Computed values

cleavage of hydrogen from surface-bound SiH2Cl, with SiHCl and H both staying adsorbed, on CoSi2(111) terminated by silicon by RPBE//rev-vdW-DF2 → activation barrier from the adsorbed reactant 0.18 eV
the reaction AlH2F* → AlHF* + H* on Al/Ni-terminated NiAl(110) by rev-vdW-DF2 (remark: this method missed its lab check) → activation barrier from the adsorbed reactant 0.09 eV, energy of the transition state relative to the gas-phase reactant -1.91 eV